Calculated properties

DFT (r2SCAN) predicts that orthorhombic Sr-Ag-Sn compound SrAgSn (Imm2) has an electron-phonon interaction constant lambda of 0.349 and an electron mean free path at 300 K of 12.99 nm.
SOGGA11 gives tetragonal K$_2$O$_4$SiSr (I$\bar{4}$2m) an electron effective mass m* of 0.64 m_0.